Computed values

r2SCAN+U gives the (101) surface of Ca7BeMn8Te8O48 in P1 (remark: may be polar) a surface formation energy of 1.12 J m⁻².
r²SCAN predicts that the (01-12) surface of Ga5Al3GeO14 in R3 has a surface formation energy of 1.46 J m⁻².
r²SCAN gives the (20-21) surface of W3PtC2 in P-6m2 a surface formation energy of 3.18 J m⁻².
r²SCAN predicts that the (105) surface of thorium silicate in I41/a has a surface formation energy of 1.20 J m⁻².
r²SCAN gives the (001) surface of BeGeSi29N40 in Pm a surface formation energy of 2.56 J m⁻².
r²SCAN predicts that the (010) surface of CuHgPS4 in Pna21 has a surface formation energy of 0.17 J m⁻².
GGA-PBEsol predicts that the (211) surface of Ca3ZnO in Pm-3m has a surface formation energy of 0.78 J m⁻².
r²SCAN gives the (10-12) surface of SrBe3O4 in P-62c a surface formation energy of 1.39 J m⁻².
r2SCAN+rVV10 predicts that the (001) surface of Ag2CdSnSeS3 in Cm (remark: may be polar) has a surface formation energy of 1.01 J m⁻².
r2SCAN+rVV10 predicts that the (21-30) surface of Cd3ZnTe4 in P63mc has a surface formation energy of 0.35 J m⁻².
r²SCAN gives the (10-17) surface of layered LiCoO2 in R-3m (no spin) a surface formation energy of 1.46 J m⁻².
r²SCAN predicts that the (011) surface of NbVO5 in Pnma has a surface formation energy of 0.54 J m⁻².